[HSE06] Al8 Fe4 La1 [I4/mmm], neutral O in an interstitial position, 26 atoms/cell: electronic density of states near the Fermi level (within about 0.4 eV) = 0.270 states/eV per atom, degree of spin polarisation around EF = -19.81 %, total spin moment ms of the cell = 19.55 μ_B, maximum site-projected spin moment = 2.783 μ_B
[vdW-DF2] zinc molybdate (ZnMoO4) [C2/c]: electron band mass = 4.24 m0
[N12] uranyl metaborate (UB2O6), Be-on-B substitution in a sheet, 1 out of 6: VBM depth below vacuum = 7.98 eV
[PBEsol] Sb2 Se1 Y3 [P-3m1], P-on-Se substitution, 1 out of 4: electronic density of states near the Fermi level (within about 0.4 eV) = 0.271 states/eV per atom
[PBEsol] Co1 Cu2 Ni1 [P-6m2], (11-20) face, slab thickness = 3.7 Å: surface energy per unit area = 2.33 J/m2
[HISS] Ag2 Hg1 La4 Sn1 [Pmmm]: electronic density of states near the Fermi level (within about 0.4 eV) = 0.707 states/eV per atom
[AM05] C1 Ge4 [C2/m]: electronic density of states near the Fermi level (within about 0.2 eV) = 0.061 states/eV per atom
[PBEsol] Ag6 Pt5, (100) thin film, t_film ≈ 9 Å, surface ∥ parent {211}_cubic, outermost Pt → Ni: electronic density of states near the Fermi level (within about 0.2 eV) = 1.025 states/eV per atom, degree of spin polarisation around EF = -51.04 %, maximum site-projected spin moment = 0.595 μ_B
[HSE06] C3 Si5 [P3m1], (11-20) face, slab thickness = 7.9 Å (remark: doubtful: it includes the strain energy of another functional's geometry): surface energy per unit area = 1.46 J/m2
[evGW0@r2SCAN] In5Ga3Te2Se4S2 [Pm]: theoretical VBM–CBM gap = 1.67 eV
[PET-OMAD-S (machine-learned potential)] Ag2 Sr1 Te2 [I4/mmm], (100) face, slab thickness = 6.3 Å: surface energy per unit area = 0.70 J/m2
[WC] Mo1 O6 Ta1 V1 [P-421m], (100) face, slab thickness = 9.5 Å: electronic density of states near the Fermi level (within about 0.2 eV) = 0.383 states/eV per atom
[BEEF-vdW] Mo3 Nb2 Ti1 [P4/mmm], (110) face, slab thickness = 9.0 Å: electron work function = 4.63 eV
[r2SCAN] In1 Sb2 Sn1 [R-3m]: electronic density of states near the Fermi level (within about 0.4 eV) = 0.477 states/eV per atom
[MS1] Ga2 Hf2 Ti1 [P4/mbm]: electronic density of states near the Fermi level (within about 0.4 eV) = 0.650 states/eV per atom, degree of spin polarisation around EF = 0.94 %, maximum site-projected spin moment = 1.104 μ_B
[PBE0-1/3] Ga1 In7 P7 Sb1 [Cm]: theoretical widest band gap in the vicinity of the Fermi level = 1.661 eV, theoretical HOMO-LUMO energy gap ΔEHL = 1.661 eV
[PBEsol+DMFT] Co2Ni [I41/amd], (001) surface, 10.3 Å film: largest local d moment surviving at long times in the paramagnet = 1.569 μ_B, highest instantaneous on-site magnetic moment of the d electrons = 1.855 μ_B, quasiparticle mass renormalisation = 3.140
[LAK] Rb2WClI3Br2 [Cm] (remark: doubtful: it includes the strain energy of another functional's geometry): formation energy per atom = -1.18 eV atom⁻¹
[LDA] α-cristobalite germania, neutral vacant O site, 24-atom simulation cell, Ge-rich chemical potentials (remark: doubtful: it includes the strain energy of another functional's geometry): E_f = 0.70 eV
[r2SCAN+D4] Al3 Cu7 [C2/m], (100) face, slab thickness = 19.2 Å: surface energy per unit area = 2.02 J/m2
[r2SCAN] Zn3Se2Te [I-4m2], (100) surface, 4.1 Å film: electron affinity (EA) = 3.13 eV
[HISS] Al2 Mg2 Se3 Te2 [P-3m1]: theoretical minimum direct energy gap = 3.383 eV, directional harmonic mean hole mass ⟨1/mh*⟩⁻¹ = 0.663 m0
[GAM] Hg2 Se4 Te1 Zn3 [Imm2], (010) face, slab thickness = 6.3 Å: electron affinity (EA) = 4.13 eV
[SevenNet-0 (machine-learned potential)] Ag1 Bi1 Cl6 Cs1 [C2]: volume per atom = 38.3 A^3/atom